Calculated properties

1. L21 FeCo2Ge: TM calculated E_g 0.0 eV
2. K2Na2PoTe (P4mm), SL with (m, n) = (1, 1): PBEsol calculated E_g 1.5 eV
3. Hf4RuRh3 (Amm2): HSE06 calculated E_g 0.0 eV
4. GdLuO3 (P-3m1), SL with (m, n) = (2, 2): r²SCANh calculated E_g 5.5 eV
5. GdCu2 (Imma): HSE06 calculated E_g 0.0 eV
6. Mg2SnGeO6 (C2/m), SL with (m, n) = (1, 1): GW (G0W0 from r²SCAN) calculated E_g 4.6 eV
7. CrP (P63/mmc): HSEsol calculated E_g 0.0 eV
8. ZrSeHI, sheet, 2L, θ = 180°, Se atop H: r²SCAN+D3(BJ) calculated E_g 0.6 eV